Simulation summary

formula, system, functional, remark, quadrupole coupling C_Q of ¹⁷O [MHz]
amorphous InGaZnO4 of low density (5.24 g/cm³), "O atom (bonded to 2 Ga and 2 Zn; to 2 Ga and 1 Zn without the defect; 2.90 Å from the defect) at an O vacancy (charge +2; the missing O was bonded to 1 In, 1 Ga and 1 Zn; nearest metals In at 1.8 Å, Zn at 2.1 Å, Ga at 2.5 Å, Zn at 2.8 Å and Zn at 3.1 Å)", LAK on r2SCAN geometries, such values missed their lab check; a learned potential made the glass; includes a lasting rearrangement of the glass, -2.54